Calculated properties

Compound, Space group, System, Functional, Remark, Largest spin moment on one atom [μB]
Co3Si, -, "(100)-cut slab, around 8 angstroms thick, outermost cobalt swapped out for iron", r²SCAN, "doubtful: the cells may differ in a second way, such as a distortion that only some of them made, so their differences needn't come from the stated change", 2.923
RhNiF6(10-10) slab, "R-3, #148", t_film = 4.3 Å, r²SCAN+rVV10, -, 1.884